La2InGe (P4/mmm) was studied in r2SCAN+D3(BJ), where its volume equals 27.8 Å^3/atom.
Hf2Sn3S4Se6 (P3m1) was studied in r2SCAN+D3(BJ) (remark: without LO-TO splitting), where its top zone-centre optical mode equals 334 1/cm.
MgMo2O4 (Fd-3m) (at p = 9 GPa) was studied in GGA-PBEsol, where its calculated band gap equals 0.00 eV.
Within GGA-PBEsol, Au2PSe4 (I-42m) is found to have a volume of 24.3 Å^3/atom.
Within AM05, CoRh (Amm2) is found to have a total magnetic moment per atom of 1.02 μ_B/atom.
Within GGA-PBEsol, WTa3C4 (Amm2) is found to have a formation enthalpy of 0.08 eV/atom.
CGe3Si8 (P3m1) was studied in GGA-PBEsol, where its density of states within about 0.4 eV of the Fermi energy equals 0.090 states/eV per atom, its Hill shear modulus equals 56.41 GPa, its aggregate Young's modulus Y (VRH) equals 140.6 GPa, its elastic stiffness c11 equals 163.6 GPa, its elastic stiffness c12 equals 58.91 GPa and its elastic stiffness c13 equals 45.01 GPa.
Within PBEsol+DMFT, CoV (Pm-3m) is found to have a largest local d moment surviving at long times in the paramagnet of 0.828 Bohr magnetons, a maximum instantaneous local moment of a d shell of 1.985 Bohr magnetons and a quasiparticle mass renormalization of 2.252.